Computed values

ZrN (Fm-3m), Rh migration by the vacancy mechanism, on N's site, paired with a vacancy of N
functional: DFT (r2SCAN)
Q_Bader(Rh), lowest-energy state: -1.81 e
magnetic moment of Rh in the lowest-energy state: 0 μ_B
relaxation volume Ω_rel of the lowest-energy state: 15.1 Å^3
minimum Rh-Zr distance in the ground state: 2.46 Å

m-hafnia, W-Si pair (W_{Hf}–Si_{Hf}), charge -2, spin 1, about C1 symmetry, nucleus: O with 1 Si at 1.67 Å and 2 Hf at 2.11 to 2.19 Å, 4.43 Å from the atom with the most spin
functional: hybrid DFT (HSE06)
remark: may be spin-contaminated
local p-channel spin population (PAW-sphere projection): -0.036 electrons

layered hexagonal (held flat) GaN with Lu on 33.3% of the cation sites, clamped to the wurtzite phase's (0001) plane at -3% biaxial strain, one quasi-random Ga32Lu16N48 cell
functional: DFT (LDA)
remark: the same calculation in HSE06 missed its lab check
theoretical electronic band gap (counting any defect levels): 1.24 eV

atomic N adsorbed on hydroxylated MgO(111), with 13.1 bridging OH per nm², coverage 1.09 per nm², reacted: NH (with H from the surface, on O)
functional: ωB97M-V//r2SCAN+rVV10
remark: not checked against measurements; other products may be lower
energy change on reactive adsorption of the gas-phase molecule (negative if exothermic): -2.03 eV

missing oxygen atom near the interface of o-HfO2(100) on a-Al2O3, z = 5.1 Å into a-Al2O3 (z = 0 at interface 2), bonding neighbors: 3 Al
functional: hybrid DFT (HSE06)
remark: one site in one model; a lower structure may be missing; this method missed its lab check
thermodynamic transition level (+2/0) with respect to the valence band maximum of orthorhombic HfO2: 3.33 eV
depth of the (+2/0) trap level below the conduction band edge of orthorhombic HfO2: 2.70 eV
+2/0 CTL referenced to the VBM of amorphous Al2O3: 2.98 eV
(+2/0) charge transition level below the CBM of amorphous Al2O3: 2.46 eV

orthorhombic (Pca2_1) Hf0.5Zr0.5O2(001) ferroelectric capacitor with Ti-terminated TiN(111) electrodes at zero bias, 8 cation planes thick, ordered alloy, rock-salt TiN strained to fit the film, abrupt single-domain model, polarization counted from cubic fluorite, with Hf in place of all the outermost cations at its top interface, polarized toward the top interface
functional: TASK on r2SCAN+rVV10 geometries
remark: not checked against measurements
out-of-plane electric field in the film (negative when opposite to the polarization): 0.2 MV/cm

the aqueous equilibrium [Sn(NH3)(H2O)4]²⁺ + NH3 ⇌ [Sn(NH3)2(H2O)2]²⁺ + 2 H2O
functional: ωB97M-V/SMD//B3LYP-D4 with 12 explicit outer waters plus a DLPNO-CCSD(T) correction found without them
remark: the same calculation in ωB97M-V/SMD missed its lab check; the method's mean absolute error on like measurements is 2.3 log units
lg K for complex formation at 25 °C: 5.3

elementary step AlH3Cl(ads) + Cu(ads) → AlH2Cl(ads) + CuH(ads) on θ-CuAl2(101) (Al/Cu termination)
functional: r2SCAN+rVV10//rev-vdW-DF2
remark: the same calculation in rev-vdW-DF2 missed its lab check; the saddle is only one stage's, and another may be higher; DFT didn't follow the whole path
activation barrier from reactants adsorbed at infinite separation: 0.37 eV

non-crystalline In-Zn oxide of metal composition In:Zn = 1:5, metal with a share of the trapped electrons at interstitial H (charge -1; with two electrons trapped on metals)
functional: r2SCAN ΔSCF
remark: not checked against measurements; a learned potential made the glass; most sites may ionize in a larger cell; most sites include a lasting rearrangement of the glass; most sites are probably less stable than at charge +1
dispersion (1 s.d.) of indium 3d core-level shifts among the 14 such sites occupied by indium: 0.26 eV

near-interface O vacancy in a-Al2O3/β-Ga2O3(-201), 5.0 Å into the amorphous Al2O3 from interface 1, total charge +2, reaction: H in the O vacancy + H on a nearby anion → the vacancy + H2
functional: HISS + transition-state theory with a kT/h prefactor
remark: one path at one site in one model; not checked against measurements
log10 of the forward rate constant (s⁻¹) from the ZPE-corrected barrier at 125 °C: 10.6
log10 of the forward rate constant (s⁻¹) from the ZPE-corrected barrier at 400 °C: 11.8
common logarithm of the zero-point-corrected back-reaction rate in s⁻¹ at 125 °C: -2.7
common logarithm of the zero-point-corrected back-reaction rate in s⁻¹ at 400 °C: 3.9

InGaZnO4 (amorphous), In atom (neighbours O at 2.12, 2.26 and 2.49 Å; H at 1.88 Å; nearest metal Ga at 2.87 Å; 1.88 Å from the defect) with the most spin in its sphere at an O vacancy with one H 2.7 Å away (charge 0; as H on metal; the missing O was bonded to 1 In, 1 Ga and 1 Zn; the metals nearest to the vacant site are In at 2.0 Å, Zn at 2.1 Å, Zn at 2.3 Å, Zn at 3.1 Å and In at 3.2 Å)
functional: LAK on r2SCAN geometries
remark: not checked against measurements; a learned potential made the glass; the structure isn't a minimum in HSE06; it may ionize in a larger cell; the isotropic part lacks core polarization; this form is never the stable one in HSE06
¹¹⁵In Fermi contact hyperfine coupling: 5133 MHz
¹¹⁵In HFCC (smallest-magnitude principal component): 5058 MHz
principal hyperfine parameter A_ii of ¹¹⁵In (second largest in magnitude): 5068 MHz
strongest principal hyperfine coupling to the indium-115 nucleus: 5274 MHz

clean (110) surface of InP, reaction Mg (adatom) + In (top layer) → Mg (top layer) + In (adatom) (incorporation of an adatom), surface cell area 1.47 nm²
functional: rev-vdW-DF2//r2SCAN+rVV10
remark: not checked against measurements
ΔE_inc (negative if favourable): -0.70 eV

the gas-phase dissociation CoCp(C2Me2)(CO) → CoCp(CO) + MeC≡CMe, C2Me2: 2-butyne
functional: r2SCAN-D4//ωB97X-D3(BJ)
remark: not checked against measurements
bond strength (BDE, 0 K): 1.31 eV

(0001) surface of β-Si3N4 with NH2 and NH coverages of 6.0 and 6.0 nm⁻², N atom (in C4H13N2Si; bonded to 2 C and Si) of the adsorbed product of the step N-SiH2(NEt2)* + NH2 → N-SiH(NH2)(NEt2)* + H (earlier: SiH2(NEt2)2 binds at N-H and loses NEt2 as HNEt2), adsorption density 0.67 nm⁻²
functional: PBEsol ΔSCF on r2SCAN+rVV10 geometries
remark: its lab check passed, but had no case like this; the product may have lower forms
N 1s core-level binding energy (CLBE, from the surface's pre-adsorption vacuum level, aligned to one measured peak): 402.63 eV
XPS chemical shift of N 1s from the substrate component: 2.07 eV

wurtzite gallium(III) nitride (P6_3mc), Mn-F pair (Mn_{Ga}–F_{N}), charge +2, spin 2, about Cs symmetry, nucleus: Ga with 4 N at 1.93 to 1.98 Å, 3.13 Å from the atom with the most spin, mean of 2 alike
functional: hybrid DFT (HSE06)
⁶⁹Ga quadrupole coupling constant: 13.1 MHz
EFG asymmetry parameter η: 0.85
local spin population from Voronoi analysis: 0.002 electrons
net s-electron spin within the atom's projector augmented-wave sphere: 0.002 electrons

2×1-reconstructed Si(100) slab with both atoms of every dimer singly F-terminated, surface F atom (bonded to Zr of the adsorbate; 2.6 Å above the adsorbate-free surface's top heavy atom; one of 2 alike) beside reacted Zr(NMe2)4 (split into C4H12F2N2Zr (with F2 from the slab, with no bond to the surface) and 2 × C2H6N (on Si)), adsorption density 0.85 nm⁻²
functional: r2SCAN on r2SCAN+rVV10 geometries
remark: other products may be lower
initial-state Bader charge of F (no core hole): -0.73 e
net Bader charge of the core-ionized fluorine atom, core-hole charge included: 0.01 e
initial-state F 1s CLS range over like atoms (max − min): 0.29 eV

rhombohedral LAO, interstitial In diffusion, path: the lowest for long-range travel within one plane, charge +1
functional: hybrid DFT (HSE06)
remark: depends on the cell's size; not checked against measurements
migration energy barrier: 1.08 eV

clean Al(111) surface, surface Al atom (bonded to 8 Al, and to Ru of the adsorbate; 0.1 Å below the adsorbate-free surface's top heavy atom; one of 2 alike) beside the adsorbed product of the step RuCp2 → Ru(C5H5)* + C5H5*, adsorption density 0.91 nm⁻²
functional: PBEsol ΔSCF on r2SCAN+rVV10 geometries
remark: its lab check passed, but had no case like this; the product may have lower forms
Al 2p3/2 core-level binding energy relative to E_F (calibrated against one experimental peak): 72.25 eV
XPS chemical shift of Al 2p3/2 from the substrate component: -0.39 eV

diamond(100)-(2×1), with one H on each dimer atom, etch step (*C)2(*CH)CH + HF(g) → (*C)(*CH)CHF + *CH (HF breaking the C-C back bond), 1.01 nm² cell
functional: r2SCAN+rVV10
remark: charges from the smooth valence density
net charge of the gas-derived atoms at the transition state from Bader analysis: -0.57 e
overall Bader (AIM) charge on the atoms of gas-phase origin with the products adsorbed on the surface: -0.68 e

non-crystalline Ga-Zn oxide of metal composition Ga:Zn = 2:1, Zn atom (bonded to 3 O and 1 H; to 4 O without the defect; 2.06 Å from the defect) at an O vacancy holding one H (charge +1; as H on metal; the missing O was bonded to 2 Ga and 1 Zn; nearest metals Ga at 1.8 Å, Zn at 2.1 Å, Ga at 2.7 Å, Ga at 3.6 Å and Ga at 3.6 Å)
functional: DFT (r2SCAN)
remark: not checked against measurements; a learned potential made the glass; without the cell's charged background, about 0.2 eV higher per unit of positive charge; with the core hole its sign may differ
initial-state contribution to the Zn 1s binding energy shift from the average over Zn atoms in the defect-free film: 0.08 eV
initial-state Zn 1s core-level shift (CLS) from the same atom's binding energy in the pristine structure: 0.71 eV

4H-silicon carbide, F-Be pair (F_{i}–Be_{Si}), 4H polytype, charge -1, C1 symmetry, local vibrational mode: the 3rd highest of 5, in a phonon gap
functional: DFT (r2SCAN)
remark: its lab check passed, but had no case like this
isotopic shift Δω in the harmonic approximation (¹³C relative to ¹²C at a site 1.80 Å from the Be of the defect): -5.7 cm-1

Rh(CH2CHCH2)(CO)2 on the Si-terminated RhSi(011) surface (MnP type, axes b < a < c) with a precoverage of 20.2 Rh per nm², 1.58 nm² surface supercell
functional: rev-vdW-DF2
remark: this method missed its lab check on clean surfaces; an adsorbed state may be short-lived; it may split as it lands
energy of adsorption (negative = exothermic): -4.58 eV
change in adsorption energy relative to the clean surface (positive = weaker binding): -1.76 eV

clean anatase TiO2(101), C atom (bonded to 2 H, O and C) of intact adsorbed EtOH, adsorption density 0.86 nm⁻²
functional: r2SCAN+rVV10
C–H bond length: 1.09 Å
C–O bond length: 1.45 Å
C–C bond length: 1.51 Å
vertical offset Δz from the highest non-H atom of the pre-adsorption surface: 2.2 Å

the second intermediate in the aqueous cleavage of the Si-Ge bond of SiH(GeH3)(SiH3)-GeH3 (a cluster model of SiGe) by OH⁻, 3 further explicit waters, etchant at 1 mol/L, associative path; at this point: with the bond broken and a new group on the center
functional: B3LYP-D4/C-PCM
silicon–germanium separation along the bond to the leaving group: 4.127 Å
new Si–O bond length: 1.677 Å
∠(new ligand–central atom–leaving group): 48 °

amorphous In2O3, In atom (bonded to 6 O; 3.44 Å from the defect) at an O vacancy holding two H (charge 0; as two H on metals; the missing O was bonded to 4 In; nearest metals In at 2.1 Å, In at 2.2 Å, In at 2.4 Å, In at 2.9 Å and In at 3.9 Å)
functional: DFT (r2SCAN)
remark: such values missed their lab check, which had only other elements; a learned potential made the glass
C_Q(¹¹⁵In): 104 MHz
EFG asymmetry parameter η: 0.65

transition state of the gas-phase ligand exchange SiH(N(CH3)2)3 + SiH2Cl2 → SiCl(N(CH3)2)3 + SiH3Cl, on the singlet surface
functional: ωB97X-D3(BJ)
magnitude of the imaginary vibrational frequency: 150 cm-1
Si-Si bond length, additional bond between the reaction partners: 3.04 Å
Mayer bond order of the additional Si–Si bond between the two reactants: 0.15
total Hirshfeld charge of the reactant 1 fragment: 0.33 e

diffusion of the pair of substitutional P and a vacancy on Rh sites along the Σ5 (310)[001] symmetric tilt grain boundary in CsCl-type RhAl
functional: DFT (r2SCAN)
remark: not checked against measurements; a path might leave an antisite behind
migration barrier E_m, [1-30] direction: 4.47 eV
minimum migration barrier over directions, relative to the bulk value: -1.50 eV
migration barrier in the easiest direction minus the bulk's, plus the segregation energy: -4.38 eV

HZO (Pc), H-Ta pair (H_{i}–Ta_{Hf}), polar orthorhombic phase, Hf and Zr in alternate (001) planes, charge +1, spin 1/2, about C1 symmetry, nucleus: Zr with 7 O at 2.04 to 2.25 Å, 3.46 Å from the atom with the most spin
functional: PBEsol on HSE06 geometries
remark: hardly checked against measurements for such a metal; this charge is never the stable one; the isotropic part is numerically unsure by about 3 MHz; the isotropic part lacks core polarization
⁹¹Zr Fermi contact term A_iso: -11.5 MHz

cubic platinum dialuminide (Fm-3m), Co-on-Pt substitution (Co_{Pt})
functional: RPBE on r2SCAN geometries
remark: not checked against measurements
Co impurity formation energy, referenced to bulk Co and bulk Pt: 1.90 eV

NiAl (Pm-3m), randomly placed Pd atoms on Ni sites, 6.1 per 100 lattice sites, or 12% of the Ni sites, atoms at rest, averaged over directions
functional: PBEsol + Kubo-Greenwood
remark: may be somewhat high, as the method gives the perfect crystal a resistivity too
residual resistivity ρ_0: 1.7 μΩ-cm
ρ_res/c (c = defect concentration): 0.28 μΩ cm per % of sites

amorphous Ga-Zn oxide (Ga:Zn = 5:1), O atom (neighbours Ga at 1.80 Å (which has 4 O), Ga at 1.83 Å (4 O); 2.47 Å from the defect) at interstitial H (charge -1; as H on metal; nearest metals Ga at 1.6 Å, Ga at 1.6 Å, Ga at 2.9 Å, Ga at 3.0 Å and Ga at 3.3 Å)
functional: LAK ΔSCF on r2SCAN geometries
remark: not checked against measurements; a learned potential made the glass; usually not the lowest form at this charge; without the cell's charged background, about 0.2 eV higher per unit of positive charge
O 1s BE shift vs. mean O BE of the defect-free film: -1.40 eV

Ti72Al18O10 in the amorphous state, quenched from the melt
functional: LDA on PBEsol geometries
remark: a learned potential made the glass
density of states at the Fermi energy N(E_F): 1.1 states/(eV atom)